DFT results

Compound, System, Method, Remark, Result
α-cristobalite SiO2 cut along the (101) plane and hydroxylated to 4.9 Q³ Si–OH groups per nm², "etch step (*O)3SiCl + HF(g) → (*O)3SiF + HCl(g) (HF replacing Cl), cell area 1.63 nm²", r2SCAN+rVV10, -, "calculated initial thin-slab band gap including surface states 6.64 eV; calculated thin-slab bandgap (transition state, surface states included) 6.46 eV; calculated thin-slab band gap including surface states after the reaction step and removal of any gaseous product 6.68 eV"
H-Si(110) surface with each top Si atom singly terminated, "etch step (*Si)(*SiH)2SiF + HF(g) + H2O(g) → (*SiH)2SiF2 + *SiH + H2O(g) (HF breaking the Si-Si back bond, with H2O as the proton's relay), cell area 1.25 nm²", HSE06-D3(BJ)//r2SCAN+rVV10, "its k-points omit Γ, so the gap may be too wide", "calculated initial thin-slab band gap including surface states 2.51 eV; E_HOMO − E_vac of the slab before reaction -5.69 eV; E_LUMO (slab, before reaction, vs. vacuum) -3.18 eV; calculated thin-slab band gap including surface states after the reaction step and removal of any gaseous product 2.55 eV; vacuum-referenced energy of the slab's highest occupied state after reaction and desorption of any volatile product -5.94 eV; lowest unoccupied energy level of the slab relative to vacuum after the reaction step and removal of any gaseous product -3.40 eV"